1. the aqueous cleavage of the B-O bond of B(OH)2-OPO(OH)2 (a cluster model of borophosphosilicate glass) by water (helped by H3PO4), 3 further explicit waters, etchant at 1 mol/L, associative path: PBE0-D3(BJ)/SMD//B3LYP-D4 (remark: this method missed its lab check) ΔG(separated reactants → reactant complex) at 25 °C -19.5 kJ mol⁻¹
2. 2H-MoSe2, Mo-site Ba: HSE06 hybrid DFT r_min(Ba–Se), charge state q = +1 2.80 Å, Ba off-site displacement, q = +1 0.69 Å, r_min(Ba–Se), charge state q = 0 2.83 Å, Ba off-site displacement, q = 0 0.53 Å, r_min(Ba–Se), charge state q = -1 2.85 Å, Ba off-site displacement, q = -1 0.32 Å
3. P21/c monoclinic phase of HfO2 with Mg dopants on 3.12% of cation sites and Nb co-dopants on 6.25%, σ = 0, single SQS configuration, Hf29Nb2MgO64: r2SCAN+rVV10 effective coordination number (ECN) of O 3.4, mean bond length at O sites 2.119 Å
4. diffusion of subsurface N toward the Cu(100) surface, 5.1 N/nm² adlayer (3 per cell), initial state: weakest-bound atom at its most stable site up to 2.15 Å deep, final state: at its most stable surface site, others adsorbed throughout: r2SCAN+rVV10 + harmonic transition-state theory on rescaled rev-vdW-DF2 geometries and vibrations (remark: not checked against measurements) log₁₀(k/s⁻¹) at 200 °C 7.6, log₁₀(k/s⁻¹) at 300 °C 8.6, log₁₀(k/s⁻¹) at 400 °C 9.2
5. gas-phase insertion Al(CH3CH(CH3)O)(CH3)2 + GeH2 → Al(CH3CH(CH3)O)(GeH2CH3)(CH3): ωB97X-D3(BJ) q(Al) (Hirshfeld, product) 0.52 e, q(Ge) (Hirshfeld, product) 0.12 e
6. amorphous In-Ga-Zn oxide (In:Ga:Zn = 3:2:1), Ga atom (with a share of the trapped electrons; neighbours O at 1.88, 1.92, 1.93 and 2.19 Å; nearest metal In at 2.85 Å; 1.76 Å from the defect) at an O vacancy holding one H (charge -1; as H on metal; the missing O was bonded to 1 In, 1 Ga and 1 Zn; nearest metals In at 1.7 Å, Ga at 1.8 Å, Ga at 2.7 Å, Ga at 3.1 Å and In at 3.7 Å): HSE06 on r2SCAN geometries (remark: such values missed their lab check; a learned potential made the glass; metals trap two of the electrons, and in HSE06 such forms are almost never as stable as charge +1; includes a lasting rearrangement of the glass) nuclear quadrupole coupling constant C_Q of ⁷¹Ga 6.2 MHz, ηQ 0.60
7. a-InGaO (In:Ga = 3:1), O atom (bonded to 3 In; 2.46 Å from the defect) at interstitial H (charge -1; as a hydroxyl; nearest metals In at 2.5 Å, In at 2.5 Å, In at 2.8 Å, In at 3.0 Å and In at 3.3 Å): LAK on r2SCAN geometries (remark: such values missed their lab check; a learned potential made the glass; it may ionize in a larger cell; metals trap two of the electrons, and in HSE06 such forms are almost never as stable as charge +1; includes a lasting rearrangement of the glass) oxygen-17 quadrupolar coupling C_Q 5.56 MHz
8. zinc-blende GaAs, complex formed by a Ga-on-As antisite and Ga-site Mg, charge -1, atom: Mg with 3 As at 2.52 to 2.53 Å and 1 Ga at 2.93 Å, part of the defect: PBEsol ΔSCF on r2SCAN geometries (remark: such values missed their lab check, which had only other elements; one k-point can split like atoms by about 0.3 eV; the frozen core may make Mg's shifts 10 to 20% too large; less sure, as charge may have moved towards the hole) Mg 2p binding energy minus that of magnesium substituting for gallium in charge state -1 0.61 eV
9. a-GaZnO (Ga:Zn = 2:1), O atom (bonded to 2 Ga and 1 Zn; 3.11 Å from the defect) at interstitial H (charge +1; as a hydroxyl; nearest metals Zn at 2.3 Å, Ga at 2.4 Å, Zn at 2.8 Å, Ga at 3.0 Å and Ga at 3.1 Å): r2SCAN meta-GGA (remark: such values missed their lab check; a learned potential made the glass) oxygen-17 quadrupolar coupling C_Q 5.31 MHz, ηQ 0.52
10. BP (F-43m), tensile loading in the [111] direction, uniaxial stress state: r2SCAN meta-GGA E_strain at tensile strain ε = 15% 252.2 meV/atom, E_strain at tensile strain ε = 17.5% 317.1 meV/atom
11. alpha-quartz SiO2 (P3221), Ga on Si's site next to Mg on Si's site, charge 0, spin 1/2, about C1 symmetry, nucleus: Si with 4 O at 1.56 to 1.64 Å, 3.96 Å from the atom with the most spin: DD-PBE0 on HSE06 geometries Voronoi atomic spin population ρ 0.000 electrons
12. oxygen vacancy with an added hydrogen atom near the interface of monoclinic HfO2(001) deposited on amorphous SiO2, at a depth of 0.8 Å in monoclinic HfO2 from interface 2: r2SCAN meta-GGA (remark: one site in one model; includes a wider rearrangement of the stack; the same calculation in HSE06 missed its lab check) thermodynamic transition level ε(0/-1) referenced to the valence band maximum of monoclinic HfO2 4.30 eV
13. InGaZnO4 with an amorphous structure, O atom (of those within 4 Å) whose 1s level changes most at an O vacancy holding one H (charge -1; with two electrons trapped on metals): HSE06 ΔSCF on r2SCAN geometries (remark: not checked against measurements; a learned potential made the glass; without the cell's charged background, about 0.2 eV higher per unit of positive charge; most sites may ionize in a larger cell; some sites aren't minima in HSE06; some sites include a lasting rearrangement of the glass; most sites are probably less stable than at charge +1) O 1s XPS binding-energy shift from the element's average in the defect-free film (mean over the 7 sites with a bonding environment of 2 In, 1 Ga and 1 Zn) 0.18 eV, ΔEB(O 1s) averaged over the 4 sites with a first coordination shell of 2 In and 2 Zn, measured from the mean O value in the film without defects -0.52 eV, O 1s XPS binding-energy shift from the element's average in the defect-free film (mean over the 7 sites with a bonding environment of 1 In, 1 Ga and 1 Zn) -0.40 eV, O 1s XPS binding-energy shift from the element's average in the defect-free film (mean over the 5 sites with a bonding environment of 1 In, 1 Ga and 2 Zn) 0.04 eV, ΔEB(O 1s) averaged over the 6 sites with a first coordination shell of 1 In and 3 Zn, measured from the mean O value in the film without defects -0.87 eV
14. alpha-GaN, complex formed by N-site As and Ga-site Li, charge -1, spin 1/2, about C3v symmetry, nucleus: Ga with 4 N at 1.90 to 1.97 Å and 1 Li at 2.64 Å, 4.64 Å from the atom with the most spin, mean of 3 alike: HSE06 hybrid DFT ⁶⁹Ga quadrupolar coupling constant CQ -11.0 MHz, quadrupolar asymmetry parameter ηQ 0.35, Voronoi atomic spin population ρ 0.005 electrons, Np↑ − Np↓ in the atom's PAW sphere 0.003 electrons, atomic d spin population ρd (PAW sphere) 0.002 electrons
15. α-AlF3(01-12) at its sixfold-coordinated site, ligand transfer F* + SiBr4 → Br* + SiFBr3, which hands Br to a top Al atom (originally bonded to 6 F), periodic surface cell, 1.92 nm² in area: r2SCAN+rVV10 (remark: not checked against measurements) ΔE of the deepest bound state found vs. the separated reactants -1.37 eV, reaction energy from the most strongly bound state found to the separated products 1.21 eV
16. amorphous In-Zn oxide (In:Zn = 1:5), Zn atom (with a share of the trapped electrons; neighbours O at 1.93 and 1.96 Å; nearest metal Zn at 2.51 Å; 1.59 Å from the defect) at an O vacancy with one H 2.7 Å away (charge -1; as H on metal; the missing O was bonded to 4 Zn; the metals nearest to the vacant site are Zn at 1.6 Å, Zn at 1.7 Å, Zn at 1.7 Å, Zn at 2.8 Å and Zn at 3.1 Å): r2SCAN meta-GGA (remark: a learned potential made the glass; metals trap two of the electrons, and in HSE06 such forms are almost never as stable as charge +1) change in atomic-sphere s occupancy Δns (same atom, with the defect minus without) 0.12